- β-ZrF₄(100) surface, reaction Zr* + F* + Ga(NMe2)3(g) → Zr(NMe2)* + GaF(NMe2)2(g) at a top Zr atom (originally bonded to 6 F), 1.54 nm² cell: HSE06-D3(BJ)//r²SCAN+rVV10 (remark: not checked against measurements) energy change on ligand uptake -0.12 eV
- β-ZrF₄(100) surface, reaction Zr(CF3COO)2* + F* + CF3COOH(g) → Zr(CF3COO)3* + HF(g) at a top Zr atom (originally bonded to 6 F), 1.54 nm² cell: r²SCAN+rVV10 (remark: not checked against measurements) energy change on ligand uptake -0.30 eV
- adsorbate-free amorphous Al₂O₃, reaction Al(OCH3)* + CH3OH(g) → Al(OCH3)2* + H* (on O) at a top Al atom (originally bonded to 3 O), 1.11 nm² cell: r²SCAN+rVV10 (remark: not checked against measurements; one patch of a glass that a learned potential made) energy change on ligand uptake -2.59 eV
- ZnF2(110), reaction Zn* + TMEDA(g) → Zn(TMEDA)* (TMEDA = tetramethylethylenediamine) at a top Zn atom (originally bonded to 5 F), 1.65 nm² cell: rev-vdW-DF2//r²SCAN+rVV10 (remark: not checked against measurements) energy change on ligand uptake -2.30 eV
- α-AlF3(11-20), reaction Al(hfac)* + F* + Hhfac(g) → Al(hfac)2* + HF(g) at a top Al atom (originally bonded to 5 F), 1.39 nm² cell: RPBE//r²SCAN+rVV10 (remark: not checked against measurements; a state may be metastable) energy change on ligand uptake 1.01 eV
- chlorinated (1̄11)-oriented slab of monoclinic HfO₂ with 9.2 × 10¹⁴ chlorine atoms per cm², reaction Hf* + Cl* + C2H6(g) → Hf(C2H5)* + HCl(g) at a top Hf atom (originally bonded to 4 O and 3 Cl), 1.31 nm² cell: ωB97M-V//r²SCAN+rVV10 (remark: not checked against measurements; includes the strain of a crowded layer; may include a rearrangement of the surface) energy change on ligand uptake 1.96 eV
- β-Ga₂O₃(010) slab with a fluorinated surface holding 11.6 F per nm², reaction Ga* + F* + Al(CH3)3(g) → Ga(CH3)* + AlF(CH3)2(g) at a top Ga atom (originally bonded to 3 F and 2 O), 1.37 nm² cell: RPBE//r²SCAN+rVV10 (remark: not checked against measurements; the surface is metastable, as it has a lower form) energy change on ligand uptake -1.49 eV
- fluorinated hexagonal wurtzite (P6_3mc) ZnO(101̄0) with 11.9 F/nm², reaction Zn* + F* + Sn(acac)2(g) → Zn(acac)* + SnF(acac)(g) at a top Zn atom (originally bonded to 4 F and 1 O), 1.34 nm² cell: r²SCAN+rVV10 (remark: not checked against measurements; the surface is metastable, as it has a lower form) energy change on ligand uptake -1.03 eV
- adsorbate-free In₂O₃(111) (bixbyite), reaction In(HCOO)* + HCOOH(g) → In(HCOO)2* + H* (on O) at a top In atom (originally bonded to 5 O), 1.78 nm² cell: HSE06-D3(BJ)//r²SCAN+rVV10 (remark: not checked against measurements; a state may be metastable) energy change on ligand uptake -1.32 eV
- (110) face of rutile TiO₂ without adsorbates, reaction Ti(acac)* + Hacac(g) → Ti(acac)2* + H* (on O) at a top Ti atom (originally bonded to 5 O), 1.15 nm² cell: HSE06-D3(BJ)//r²SCAN+rVV10 (remark: not checked against measurements; a state may be metastable; crowded by its periodic images; sensitive to the slab's thickness) energy change on ligand uptake -0.30 eV
- glassy HfF₄, reaction Hf* + F* + SiI4(g) → HfI* + SiFI3(g) at a top Hf atom (originally bonded to 6 F), 1.39 nm² cell: ωB97M-V//r²SCAN+rVV10 (remark: not checked against measurements; one site of one small amorphous model) energy change on ligand uptake -0.27 eV
- fluorinated monoclinic HfO2(-111), with 18.3 F per nm², reaction Hf(HCOO)3* + F* + HCOOH(g) → Hf(HCOO)4* + HF(g) at a top Hf atom (originally bonded to already come out onto the surface, 6.3 Å from its site, and has 6 F), in a rebuilt form of the surface, 1.31 nm² cell: RPBE//r²SCAN+rVV10 (remark: not checked against measurements; the surface has many rebuilt forms, and lower ones may exist; the surface is metastable, as it has a lower form) energy change on ligand uptake 0.21 eV